Calculated properties

1. BaSc12Al6N9 [P-31m]: DFT-r2SCAN bulk modulus B_0 75 GPa